Computed values

Crystal	Symmetry	Functional	Crystal density [g/cm³]	Energy relative to the most stable decomposition products [meV atom⁻¹]	Cohesive energy per atom [eV/atom]	DOS at the Fermi level [per eV per atom]
LuScTe2 (lutetium scandium telluride)	P-3m1	r2SCAN meta-GGA	7.38	13	4.54	0.61